Compound, Symmetry, Theory, Average volume per atom [A^3/atom]
Hf1 O6 Sn2, "I4/mmm, #139", MACE-MPA-0+D3(BJ) (machine-learned potential), 10.8